Calculated properties

trigonal Sn12As2P7 (No. 164) was studied in r2SCAN meta-GGA, where its density ρ equals 5.98 g cm⁻³, its cohesive energy equals 3.27 eV per atom and its total density of states (TDOS) at EF equals 0.30 per eV per atom.
Within r2SCAN+rVV10, In2MoS2 (P3m1) is found to have a total magnetic moment per atom of 0.00 μB per atom.
cubic CsPd2H (No. 227) was studied in r2SCAN meta-GGA, where its volume equals 18.8 Å³/atom.
Within r2SCAN, for the best-conducting or the mean polarisation, hexagonal Pt2ZrAl (No. 194) (remark: above a zero of ε1 at 1.12 eV that is too damped to count) is found to have a lowest plasmon energy (best-conducting or mean polarization) of 14.01 eV.
Within r2SCAN meta-GGA, hexagonal KBa4Zn2Al3Sb (No. 187) is found to have a density ρ of 4.41 g cm⁻³, an energy relative to competing phases of 43 meV/atom, a cohesive energy of 2.75 eV per atom and a total density of states (TDOS) at EF of 0.14 per eV per atom.
Within r2SCAN+rVV10, CsSi4(SeH)3Se7 (R3) is found to have a volume of 30.2 Å³/atom.
Within HSE06 hybrid DFT, tetragonal Cs2PtP2 (No. 139) is found to have a calculated bandgap of 0.95 eV.
Within a calculation of effective masses (r2SCAN on HSE06's structure, without spin-orbit coupling), InGa3AsP3 (Pmm2) is found to have a ⟨mh*⟩ of 0.36 m₀, an electron effective mass for density of states calculations of 0.14 m₀, a m*e along the lightest axis of 0.12 m₀, a heaviest principal electron mass of 0.14 m₀, an energy separation to the next conduction band at the CBM of 0.29 eV and a hole density-of-states effective mass of 1.25 m₀.